Calculated properties

clean (-111) surface of monoclinic HfO2, one impact of a neutral 5 eV H atom, incidence: normal, impact parameters: 0.80 Å (O, 1.2 Å deep) and 1.59 Å (Hf, 1.2 Å deep), slab temperature: 0 K, depth origin: topmost host atom, positive downward by r²SCAN molecular dynamics (remark: the total energy wasn't well conserved; one trajectory, not a mean) => slab kinetic energy at 0.3 fs 0.00 eV, slab kinetic energy at 2.3 fs 0.00 eV, slab kinetic energy at 4.3 fs 0.00 eV, slab kinetic energy at 6.3 fs 0.00 eV, slab kinetic energy at 8.5 fs 0.01 eV, slab kinetic energy at 11.7 fs 0.20 eV
zinc blende indium(III) phosphide (space group No. 216), pair made of a substitutional nitrogen impurity at the phosphorus site and a substitutional beryllium impurity at the indium site (N_P–Be_In), charge +2, Cs symmetry, local vibrational mode: the 5th highest of 9 found about its light atoms by r²SCAN => harmonic wavenumber ν̃ 365 1/cm, harmonic vibrational frequency with the defect's ¹⁴N replaced by ¹⁵N 363 1/cm
reaction Me-amd* → CH3NC(CH2)NCH3* + H* on Al/Cu-terminated θ-CuAl2(101), Me-amd: N,N'-dimethylacetamidinate by rev-vdW-DF2 => TS C···H distance (bond cleavage) 1.74 Å, TS imaginary mode frequency with a frozen slab (absolute value) 921 1/cm, q_ads(TS), net Bader charge -1.50 e, zero-point energy contribution to the forward activation barrier -0.22 eV
fluorinated m-ZrO2(-111), F areal density 18.0 × 10¹⁴ cm⁻², reaction ZrCl* + 3 F* → Zr vacancy + ZrF3Cl(g) at a top Zr atom (originally bonded to 6 F; already out on the surface, 6.4 Å from its lattice site), 1.33 nm² supercell with the surface rebuilt by HSE06-D3(BJ)//r²SCAN+rVV10 (remark: not checked against measurements; the surface has many rebuilt forms, and lower ones may exist; the surface is metastable, as it has a lower form) => ΔE_des of the etch product 2.46 eV